DFT results

TaWMo₄ (Cmmm, #65) | DFT (PBEsol) | lowest optical phonon frequency at Γ (imaginary shown as negative) 145.7 cm-1
Na2LaO6I (R-3), +2% biaxial strain in the (11-20) plane | r2SCAN meta-GGA | lowest optical phonon frequency at Γ (imaginary shown as negative) 84.14 cm-1 | direction-averaged optical dielectric constant 3.392 | polarization-averaged long-wavelength refractive index 1.842
ordered Ga₀.₂₅Al₀.₇₅As₀.₇₅Sb₀.₂₅ (Cm, #8), (100) in-plane biaxial strain of -1% | HSE06 hybrid DFT | lowest optical phonon frequency at Γ (imaginary shown as negative) 60.42 cm-1
VPd3 (Pm-3m), +0.8% biaxial strain in the (111) plane | MEAM (force field) (remark: not the ground state) | lowest optical phonon frequency at Γ (imaginary shown as negative) 139.1 cm-1
ordered PbS₀.₂₅Se₀.₅Te₀.₂₅ (R3m, #160), (11-20) in-plane biaxial strain of +1.5% | PET-OMat-S (machine-learned potential) | lowest optical phonon frequency at Γ (imaginary shown as negative) 20.37 cm-1
BaZnBiF (P4/nmm, #129) | PBEsol+D3 | lowest optical phonon frequency at Γ (imaginary shown as negative) 23.20 cm-1
ordered Ta₀.₅Nb₀.₅Mo₄ (Cmmm, #65) | MACE-MPA-0 (machine-learned potential) | lowest optical phonon frequency at Γ (imaginary shown as negative) 110.2 cm-1
KAgAu₂Se₂ (C2/m, #12) | DFT (PBEsol) | lowest optical phonon frequency at Γ (imaginary shown as negative) 42.85 cm-1 | direction-averaged optical dielectric constant 7.257 | polarization-averaged long-wavelength refractive index 2.694
V₂CSn MAX phase | SevenNet-l3i5 (machine-learned potential) | lowest optical phonon frequency at Γ (imaginary shown as negative) 57.19 cm-1
NaGaAs (C2/m) | DFT (PBEsol) | lowest optical phonon frequency at Γ (imaginary shown as negative) 77.63 cm-1
Cd₂AlNO₂ (Cmc2₁, #36) | SevenNet-l3i5 (machine-learned potential) | lowest optical phonon frequency at Γ (imaginary shown as negative) 72.67 cm-1
Ni2CuSn (I4/mmm), +2% biaxial strain in the (001) plane | HSE06 hybrid DFT (remark: doubtful: it relaxed to a cell whose proportions differ from the given one's by over 8%) | lowest optical phonon frequency at Γ (imaginary shown as negative) 157.2 cm-1
CdLa₃O (Pm-3m, #221), +2% [110] uniaxial strain | optB88-vdW | lowest optical phonon frequency at Γ (imaginary shown as negative) 65.44 cm-1
Co₃Ni (Pm-3m, #221), at a pressure of 6 GPa | DFT-LDA | lowest optical phonon frequency at Γ (imaginary shown as negative) 204.3 cm-1
MgSnS3 (Pnma) | r2SCAN meta-GGA | lowest optical phonon frequency at Γ (imaginary shown as negative) -115.9 cm-1
MgMoN2 (P63/mmc), +6.75% shear strain between [0001] and [11-20] | DFT (PBEsol) | lowest optical phonon frequency at Γ (imaginary shown as negative) 114.2 cm-1 | direction-averaged optical dielectric constant 11.55 | polarization-averaged long-wavelength refractive index 3.398
CoI₃ (R-3, #148), at a pressure of 6 GPa | r2SCAN+rVV10 | lowest optical phonon frequency at Γ (imaginary shown as negative) 75.42 cm-1
RbKAu2Se2 (P-3m1) | DFT (PBEsol) | lowest optical phonon frequency at Γ (imaginary shown as negative) 33.17 cm-1
SrIn₂O₄ (strontium indate) (Pnma, #62), +1.2% [001] uniaxial strain | r2SCAN meta-GGA | lowest optical phonon frequency at Γ (imaginary shown as negative) 70.54 cm-1 | direction-averaged optical dielectric constant 4.190 | polarization-averaged long-wavelength refractive index 2.047
NbSe₂H (R3m, #160) | rev-vdW-DF2 | lowest optical phonon frequency at Γ (imaginary shown as negative) 149.9 cm-1
blue gold (AuIn₂), +0.75% [110] uniaxial strain | CHGNet 0.3.0 (machine-learned potential) | lowest optical phonon frequency at Γ (imaginary shown as negative) 62.03 cm-1
Zr₂InN MAX phase, (0001) in-plane biaxial strain of +0.75% | PET-OMat-S (machine-learned potential) | lowest optical phonon frequency at Γ (imaginary shown as negative) 58.99 cm-1
BeMgZn₂S₄ (P-42m, #111), (100) in-plane biaxial strain of -0.5% | DFT (PBEsol) | lowest optical phonon frequency at Γ (imaginary shown as negative) 89.89 cm-1 | direction-averaged optical dielectric constant 5.426 | polarization-averaged long-wavelength refractive index 2.329
Tl₇Sn₃ (C2/m, #12) | SevenNet-0 (machine-learned potential) (remark: doubtful: it relaxed to a cell whose proportions differ from the given one's by over 8%) | lowest optical phonon frequency at Γ (imaginary shown as negative) 16.50 cm-1
CuIn₂ (Fm-3m, #225) | HSE06 hybrid DFT | lowest optical phonon frequency at Γ (imaginary shown as negative) 116.2 cm-1
Ba2MgCd3Ge4 (C222), +1% biaxial strain in the (001) plane, other dimensions held | DFT (PBEsol) | lowest optical phonon frequency at Γ (imaginary shown as negative) 30.32 cm-1
zircon-type scandium vanadate, at a pressure of 8 GPa | optB88-vdW | lowest optical phonon frequency at Γ (imaginary shown as negative) -44.60 cm-1
ordered ZnSn₀.₅Si₀.₅O₃ (R3, #146), (11-20) in-plane biaxial strain of +2.4% | DFT (PBEsol) | lowest optical phonon frequency at Γ (imaginary shown as negative) 95.50 cm-1 | direction-averaged optical dielectric constant 4.639 | polarization-averaged long-wavelength refractive index 2.154
La₂SnTe (R-3m, #166) | PET-OMat-S (machine-learned potential) | lowest optical phonon frequency at Γ (imaginary shown as negative) 89.55 cm-1
pyrite-type GeN₂ (Pa-3, #205), (001) in-plane biaxial strain of +1.5% | AM05 | lowest optical phonon frequency at Γ (imaginary shown as negative) 208.6 cm-1 | direction-averaged optical dielectric constant 7.689 | polarization-averaged long-wavelength refractive index 2.773
In4AlP5 (R3m) | GFN1-xTB (tight binding) | lowest optical phonon frequency at Γ (imaginary shown as negative) 34.85 cm-1
Mg₂Ta₂Ti (I4/mmm, #139) | HSE06 hybrid DFT | lowest optical phonon frequency at Γ (imaginary shown as negative) 49.13 cm-1